Calculated properties

* gas-phase dissociative electron attachment e⁻ + Mg(OiPr)2 → Mg(OiPr)⁻ + OiPr: r²SCAN-D4//ωB97X-D3(BJ) (remark: not checked against measurements) thermochemical threshold energy at 0 K 2.70 eV
* gas-phase dissociative electron attachment e⁻ + P(NH2)(NHtBu)2 → P(NHtBu)2⁻ + NH2: ωB97M-V//ωB97X-D3(BJ) (remark: not checked against measurements) thermochemical threshold energy at 0 K 2.83 eV
* gas-phase dissociative electron attachment e⁻ + InMe(OSiMe3) → InMe⁻ + OSiMe3: CCSD(T)//ωB97X-D3(BJ) (remark: not checked against measurements) thermochemical threshold energy at 0 K 2.59 eV
* the gas-phase dissociative electron attachment e⁻ + InBr3(OMe2) → InBr2(OMe2) + Br⁻: CCSD(T)//ωB97X-D3(BJ) (remark: not checked against measurements) thermochemical threshold energy at 0 K 0.18 eV
* CO⁺ + Cr(CO)₃(NH₃) + 2e⁻ fragmentation channel of gas-phase Cr(CO)₄(NH₃) under electron impact: r²SCAN-D4//ωB97X-D3(BJ) (remark: not checked against measurements) thermochemical threshold energy at 0 K 15.59 eV
* gas-phase ion-pair formation e⁻ + Pd(OH)(Me-amd) → Pd(OH)⁻ + Me-amd⁺ (rearranged) + e⁻, Me-amd: N,N'-dimethylacetamidinato: PBE0-D3(BJ)//ωB97X-D3(BJ) (remark: not checked against measurements) thermochemical threshold energy at 0 K 9.67 eV
* gas-phase ion-pair formation e⁻ + Sn(tBu)(NMe2)3 → Sn(tBu)(NMe2)2⁻ + NMe2⁺ (rearranged) + e⁻: PBE0-D3(BJ)//ωB97X-D3(BJ) (remark: not checked against measurements) thermochemical threshold energy at 0 K 6.29 eV
* gas-phase dissociative ionization e⁻ + W(CO)5(SMe2) → W(CO)5⁺ + Me2S + 2 e⁻: B2GP-PLYP-D3(BJ)//ωB97X-D3(BJ) (remark: not checked against measurements) thermochemical threshold energy at 0 K 10.23 eV
* gas-phase dissociative ionization e⁻ + NbCl5(OMe2) → NbCl5⁺ + Me2O + 2 e⁻: B2GP-PLYP-D3(BJ)//ωB97X-D3(BJ) (remark: not checked against measurements) thermochemical threshold energy at 0 K 10.98 eV
* H₂O⁺ + TiCl₄ + 2e⁻ fragmentation channel of gas-phase TiCl₄(OH₂) under electron impact: CCSD(T)//ωB97X-D3(BJ) (remark: not checked against measurements; some of this molecule's thresholds have a large triples correction) thermochemical threshold energy at 0 K 12.85 eV
* gas-phase dissociative electron attachment e⁻ + SbMe2(tBu) → SbMe(tBu)⁻ + CH3: B2GP-PLYP-D3(BJ)//ωB97X-D3(BJ) (remark: not checked against measurements) thermochemical threshold energy at 0 K 1.50 eV
* SnF⁻ formation by dissociative electron attachment to gas-phase SnF(hmds), with neutral hmds as co-fragment, hmds: bis(trimethylsilyl)amido: ωB97M-V//ωB97X-D3(BJ) (remark: not checked against measurements) thermochemical threshold energy at 0 K 2.52 eV
* gas-phase dissociative electron attachment e⁻ + WO2(OMe)2 → WO2(OMe) + OCH3⁻: CCSD(T)//ωB97X-D3(BJ) (remark: not checked against measurements) thermochemical threshold energy at 0 K 3.10 eV
* gas-phase ion-pair formation e⁻ + MoO2(NEtMe) → MoO2⁻ + NEtMe⁺ (rearranged) + e⁻: CCSD(T)//ωB97X-D3(BJ) (remark: not checked against measurements; some of this molecule's thresholds have a large triples correction) thermochemical threshold energy at 0 K 7.21 eV
* gas-phase dissociative ionization e⁻ + PMe2(tBu) → PMe2 + tBu⁺ + 2 e⁻: ωB97M-V//ωB97X-D3(BJ) (remark: not checked against measurements) thermochemical threshold energy at 0 K 9.43 eV
* heterolytic Sb–tBu cleavage of gas-phase Sb(tBu)Cl₂ by electron impact, yielding SbCl₂⁻ and the tert-butyl cation with the electron scattered: B2GP-PLYP-D3(BJ)//ωB97X-D3(BJ) (remark: not checked against measurements; a ground state's spin is unsure) thermochemical threshold energy at 0 K 7.16 eV